RPBE predicts that YAlO3 in R-3 (remark: doubtful) has a me* of 0.54 mₑ.

DFT-LDA gives LaYAl2O6 in R32 (biaxial ε∥ = -1.5%, (0001) plane) a me* of 1.18 mₑ.

GGA-PBE predicts that a 2D form of BiSbSeTe2 has a me* of 0.10 mₑ.

GGA-PBEsol gives ordered Cd0.5Zn0.5Se in P3m1 (+1% strain applied along the [0001] axis) a me* of 0.07 mₑ.

As measured, TlCl (CsCl structure, Pm-3m) has an electron mass of 0.56 m_e (polaron mass, R point). GGA-PBE gives TlCl in F-43m a me* of 0.73 mₑ.

SCAN gives In2GeSiO7 in Cm ((001) biaxial strain, ε∥ = +3%, ε⊥ = 0) a me* of 0.29 mₑ.

mBJ gives SnWO5 in C2 a me* of 1.69 mₑ.

r2SCAN meta-GGA gives SnGeO4 in P-421m a me* of 0.22 mₑ.

GGA-PBEsol gives GeSi11 in Pmm2 (remark: doubtful) a me* of 0.26 mₑ.

GLLB-SC predicts that rutile HfO2 (+3% [110] uniaxial strain, lateral dimensions fixed) has a me* of 0.84 mₑ.

GFN1-xTB (tight binding) gives ordered W0.25Mo0.75S2 in Imm2 (biaxial ε∥ = -0.8%, (010) plane) (remark: doubtful: it relaxed to a cell whose proportions differ from the given one's by over 8%) a me* of 0.87 mₑ.

GGA-PBE predicts that AgCu7O4 in C2/m ((001) biaxial strain, ε∥ = +4.5%, ε⊥ = 0) has a me* of 1.61 mₑ.

r2SCAN meta-GGA predicts that Ga6Al2P7As in P3m1 has a me* of 0.30 mₑ.

r²SCAN+rVV10 predicts that GeBi2Te4 in R3m (remark: doubtful) has a me* of 0.15 mₑ.

RPBE gives SrPbZr2O6 in I-42m (remark: doubtful) a me* of 0.51 mₑ.

MS2 gives a 2D form of PbSnO2 (in-plane uniaxial ε = +2%, ⊥ shortest lattice translation) a me* of 0.47 mₑ.

revPBE+D3(BJ) predicts that Mg5Se4Te in I-4m2 has a me* of 0.19 mₑ.

GGA-PBEsol gives Ge3Si11 in Imm2 (+1.5% strain applied along the [100] axis) (remark: doubtful: the gap is so narrow that the bands may be inverted) a me* of 0.30 mₑ.

r²SCAN+rVV10 predicts that ordered Mg0.5Zn0.5O in P3m1 has a me* of 0.32 mₑ.

PBE+D3(BJ) gives ZnSiN2 in R3m a me* of 0.26 mₑ.

r2SCAN meta-GGA gives Ga2Al2SnO8 in C2/m a me* of 0.34 mₑ.

GGA-PBEsol predicts that HfZr2O6 in P-3m1 has a me* of 0.83 mₑ.

GGA-PBE gives CsKAu2 in P4/mmm (remark: doubtful: the gap is so narrow that the bands may be inverted) a me* of 0.28 mₑ.

Experiment gives unstrained CdSe (wurtzite, P63mc) an electron mass of 0.13 m_e (300 K). r2SCAN meta-GGA gives wurtzite CdSe in P63mc (biaxial ε∥ = -2.4%, (0001) plane) a me* of 0.10 mₑ.